First-principles data

Crystal & Space group & Theory & Result \\
\hline
Mg₆Ga₅N & R3̄c & r2SCAN meta-GGA & mean atomic volume 17.9 Å^3/atom \\
Cs₃NpF₆ & C2/m & r2SCAN shifted to the HSE06 gap & refractive index along the b axis at 589 nm 1.51; index of refraction at 589 nm for light polarized perpendicular to the ab-plane 1.51; index of refraction for a-polarized light (589 nm) 1.54 \\
Mn₆O₅F₇ & P1 & r2SCAN+U & mean atomic volume 11.4 Å^3/atom \\
V2O3(SeO3)2 & P21/c & r2SCAN meta-GGA & ∂E_g/∂p -43.4 meV/GPa; theoretical V(dE_g/dV) 1.65 eV; theoretical a_V (lowest direct gap) 1.65 eV; incompressibility K 37.9 GPa \\
K₂CrO₃(SO₄) & P2₁/c & r2SCAN shifted to the HSE06 gap & long-wavelength refractive index 1.72; electronic contribution to the dielectric constant 2.98; n at 589 nm 1.77; zero-frequency electronic birefringence Δn(0) 0.062; double refraction for 589 nm light 0.065; constringence 24 \\
LaIrAl₁₁ & C2/m & r2SCAN meta-GGA & E_f -0.34 eV atom⁻¹ \\
NaUVO₅ & C2/c & r2SCAN+U & onset of opposite-spin states below the top of the valence band 2.50 eV; opposite-spin conduction band edge above the CBM 0.56 eV \\
Y₃Rh₂Sn₃ & Cmcm & r2SCAN meta-GGA & unscreened Drude plasma frequency ħω_p 2.93 eV; smallest eigenvalue of the unscreened plasma frequency tensor 2.30 eV; lowest plasmon energy ħω_pl 14.14 eV; solar-weighted absorptance of an optically thick sample 49 %; daylight transmittance of a 10 nm film 30 %; width of the energy range where the principal components of Re ε differ in sign 0.00 eV \\